Simulation summary

When antipolar orthorhombic Pbca Hf₀.₅Zr₀.₅O₂ (film constrained in plane to the (111) net of the polar phase, biaxially strained by +2%, own lowest-energy orientation, alloy modeled by one Hf₁₆Zr₁₆O₆₄ SQS) is calculated with DFT-PBEsol (remark: not checked against measurements), the relative energy with respect to the ferroelectric Pca2_1 film is -4.2 meV per formula unit.
When antipolar orthorhombic (Pbca) HfO2 with Mg on 3.12% of the cation sites and compensating vacancies on 1.56% of the O sites (clamped to the polar phase's (111) plane at -2% biaxial strain, in its own lowest orientation, one quasi-random Hf31MgO63 cell) is calculated with DFT-PBEsol (remark: not checked against measurements), the relative energy with respect to the ferroelectric Pca2_1 film is -20.0 meV per formula unit.
We ran DFT-PBEsol on the noncentrosymmetric orthorhombic Pca2₁ polymorph of HfO₂ (epitaxially strained to the (101) plane of the polar phase at -3% biaxial strain, in its own lowest-energy orientation) (remark: not checked against measurements) and found that its relative energy with respect to the ferroelectric Pca2_1 film is 0.0 meV per formula unit.